KNa2ScBr6 (R3), neutral Na vacancy (site 2 of 2), 40-atom cell by DFT (r2SCAN) → average outward relaxation of the first-neighbor shell around the defect 0.077 Å, maximum atomic displacement in the host lattice 0.294 Å
Fe5Co3Pt8 (Pm, #6), neutral vacant platinum site (Va_{Pt}) (site 6 of 8), 32-atom cell, from the pure elements by DFT (PBEsol) → formation enthalpy 2.45 eV
Ru3CuAl4 (Pmmm, #47), zinc incorporated on the aluminum sublattice (Zn_{Al}) (next to 6 Al and 8 Ru), 1 in 16 by DFT (PBEsol) → electronic DOS in a window of about ±0.4 eV centered on the Fermi energy 0.384 states/eV per atom
A-site-ordered perovskite YCr4Cu3O12 by PBEsol+DMFT → largest long-lived d-shell local moment in the paramagnetic state 2.239 Bohr magnetons, largest equal-time local magnetic moment of any d shell 2.601 Bohr magnetons
TiMoC2 (R-3m) by DFT (r2SCAN) → electronic DOS in a window of about ±0.2 eV centered on the Fermi energy 0.315 states/eV per atom, Fermi-surface average of v_F 5.448 10⁵ m/s
Mn2FeAl3(101) surface (P4/mmm, #123), 5.4 Å film by hybrid DFT (HSE06) (remark: doubtful: it includes the strain energy of another functional's geometry) → surface formation energy 1.04 J/m²
K2P3 (Fddd), neutral P vacancy (site 1 of 2), 40-atom cell, K-rich by DFT (PBEsol) → formation enthalpy 0.43 eV
HfNiGe(10-10) surface (P63mc, #186), 7.0 Å film by DFT (PBEsol) → surface formation energy 2.43 J/m²